First-principles data

Fe3Ga in Immm, +1% uniaxial strain along [010]
functional: HSE06
density of states N(E) averaged over approximately E_F ± 0.2 eV: 0.359 states/eV per atom
spin polarization ratio near the Fermi energy: -38.18 %
maximum spin magnetic moment on a single atom: 3.138 Bohr magnetons
E_strain: 0.309 meV/atom
σ (uniaxial, tension positive): 0.569 GPa
expt.: unstrained Fe3Ga (Fm-3m): ordered moment 1.5 μB (for Fe, 298 K, site A)

CdPt5As in P4/mmm, lattice parameters set to CdPt5P values
functional: HSE12
density of states N(E) averaged over approximately E_F ± 0.2 eV: 0.300 states/eV per atom

SrMoF6 in I4/m
functional: r2SCAN
remark: doubtful: the run may have ended in a false, metastable or unconverged electronic or spin state
density of states N(E) averaged over approximately E_F ± 0.2 eV: 0.716 states/eV per atom
spin polarization ratio near the Fermi energy: 100 %

Nb3W5 in Im-3m
functional: LDA
density of states N(E) averaged over approximately E_F ± 0.2 eV: 0.431 states/eV per atom
isotropic shear modulus μ (Hill approximation): 117.7 GPa
Young's modulus (Voigt–Reuss–Hill average): 309.6 GPa
elastic stiffness c11: 471.7 GPa
elastic stiffness c12: 183.3 GPa
elastic stiffness c44: 102.7 GPa

RuRh2Pt in I-4m2
functional: MS0
density of states N(E) averaged over approximately E_F ± 0.2 eV: 1.087 states/eV per atom
mean Fermi speed: 4.736 10⁵ m/s

LaRhP in I41md
functional: optB88-vdW
density of states N(E) averaged over approximately E_F ± 0.2 eV: 0.565 states/eV per atom

Ta2GeSi3 in C2
functional: optB88-vdW
density of states N(E) averaged over approximately E_F ± 0.2 eV: 0.281 states/eV per atom

PtRhB2 in I-4m2, under 4.5 GPa pressure
functional: r2SCAN+D3(BJ)+SOC
density of states N(E) averaged over approximately E_F ± 0.2 eV: 0.462 states/eV per atom
mean Fermi speed: 4.792 10⁵ m/s

CaAgI5Br in P1, on the lattice of SrAgI5Br
functional: r2SCAN
remark: doubtful: it relaxed to a cell whose proportions differ from the given one's by over 8%
density of states N(E) averaged over approximately E_F ± 0.2 eV: 0.522 states/eV per atom

tantalum in Im-3m
functional: BEEF-vdW
density of states N(E) averaged over approximately E_F ± 0.2 eV: 1.385 states/eV per atom
mean Fermi speed: 5.726 10⁵ m/s
ħω_p (directional average): 8.607 eV
direction-averaged ρλ: 4.332 10⁻¹⁶ Ω m²
expt.: plasma energy 6.2 eV

2H-niobium diselenide, (0001)-plane biaxial strain: +4.5%, cell clamped out of plane
functional: r2SCAN+D3(BJ)
density of states N(E) averaged over approximately E_F ± 0.2 eV: 1.076 states/eV per atom
E_strain: 52.90 meV/atom
average of the two in-plane principal stresses (tension taken as positive): 7.584 GPa

La2Sc2Ge2N in I4/mmm
functional: PBEsol
density of states N(E) averaged over approximately E_F ± 0.2 eV: 0.819 states/eV per atom
isotropic shear modulus μ (Hill approximation): 52.33 GPa
Young's modulus (Voigt–Reuss–Hill average): 130.2 GPa
elastic stiffness c11: 178.4 GPa
elastic stiffness c12: 58.26 GPa
elastic stiffness c13: 35.38 GPa

Mg2GaSi in Amm2, -2.25% [100] uniaxial strain, lateral dimensions fixed
functional: TM
remark: doubtful: the cell isn't fully relaxed
density of states N(E) averaged over approximately E_F ± 0.2 eV: 0.210 states/eV per atom
mean Fermi speed: 8.526 10⁵ m/s
E_strain: 4.061 meV/atom
σ (uniaxial, tension positive): -3.260 GPa

SrCaCd2 in Amm2
functional: HSE06
density of states N(E) averaged over approximately E_F ± 0.2 eV: 0.677 states/eV per atom
mean Fermi speed: 5.138 10⁵ m/s

Ga2AlN2P in P3m1, +2% (11-20) biaxial strain
functional: LDA
density of states N(E) averaged over approximately E_F ± 0.2 eV: 0.086 states/eV per atom

IrIn6 in P4/mmm
functional: AM05
remark: doubtful
density of states N(E) averaged over approximately E_F ± 0.2 eV: 0.499 states/eV per atom

Pt3In in P63/mmc
functional: PBEsol
density of states N(E) averaged over approximately E_F ± 0.2 eV: 0.824 states/eV per atom

Cu3Ga2Al in P4/mmm, lattice parameters set to Ni3Ga2Al values
functional: SCAN
density of states N(E) averaged over approximately E_F ± 0.2 eV: 0.300 states/eV per atom

GeSi3C3Sn in Amm2
functional: HISS
density of states N(E) averaged over approximately E_F ± 0.2 eV: 0.027 states/eV per atom
isotropic shear modulus μ (Hill approximation): 120.4 GPa
Young's modulus (Voigt–Reuss–Hill average): 289.3 GPa
VRH Poisson's ratio: 0.201
empirically predicted hardness H_V: 18.18 GPa
polycrystalline longitudinal elastic wave velocity v_l: 8.269 km/s

SnSi3 in P-3m1, on the lattice of GeSi3
functional: vdW-DF3-opt2
density of states N(E) averaged over approximately E_F ± 0.2 eV: 0.126 states/eV per atom

NiAu7 in Fm-3m
functional: r2SCAN
density of states N(E) averaged over approximately E_F ± 0.2 eV: 0.362 states/eV per atom

Ir2InAl in P4/mmm
functional: WC
density of states N(E) averaged over approximately E_F ± 0.2 eV: 0.329 states/eV per atom
mean Fermi speed: 7.226 10⁵ m/s

TaW2CN2 in C2, under 5 GPa pressure
functional: r2SCAN
density of states N(E) averaged over approximately E_F ± 0.2 eV: 0.306 states/eV per atom

CoCuAl in I4mm, -3.6% [110] uniaxial strain, lateral dimensions fixed
functional: HSE06
density of states N(E) averaged over approximately E_F ± 0.2 eV: 0.277 states/eV per atom
mean Fermi speed: 7.045 10⁵ m/s

Sc2Se in P63mc
functional: r2SCAN
density of states N(E) averaged over approximately E_F ± 0.2 eV: 1.069 states/eV per atom

RuW2N3 in Cm, lattice parameters set to TiW2N3 values
functional: rSCAN
density of states N(E) averaged over approximately E_F ± 0.2 eV: 0.426 states/eV per atom

AlB3N3P in R3m
functional: r2SCAN
density of states N(E) averaged over approximately E_F ± 0.2 eV: 0.065 states/eV per atom

stannite-type copper manganese tin selenide, +2% (001) biaxial strain
functional: optB88-vdW
density of states N(E) averaged over approximately E_F ± 0.2 eV: 0.139 states/eV per atom
spin polarization ratio near the Fermi energy: 16.76 %
maximum spin magnetic moment on a single atom: 4.130 Bohr magnetons

Hf3C2P in P-3m1
functional: PBEsol
density of states N(E) averaged over approximately E_F ± 0.2 eV: 0.199 states/eV per atom
isotropic shear modulus μ (Hill approximation): 149.9 GPa
Young's modulus (Voigt–Reuss–Hill average): 362.6 GPa
elastic stiffness c11: 394.8 GPa
elastic stiffness c12: 104.9 GPa
elastic stiffness c13: 123.7 GPa

HfZrSi in Ima2
functional: r2SCAN
density of states N(E) averaged over approximately E_F ± 0.2 eV: 0.403 states/eV per atom

tetragonal yttrium dicarbide in I4/mmm, -1% (001) biaxial strain
functional: PBEsol
density of states N(E) averaged over approximately E_F ± 0.2 eV: 0.251 states/eV per atom
mean Fermi speed: 9.433 10⁵ m/s
E_strain: 2.433 meV/atom
average of the two in-plane principal stresses (tension taken as positive): -2.964 GPa

CuSn2Sb in R-3m, on the lattice of AuSn2Sb
functional: v2-sregTM
density of states N(E) averaged over approximately E_F ± 0.2 eV: 0.517 states/eV per atom
mean Fermi speed: 8.726 10⁵ m/s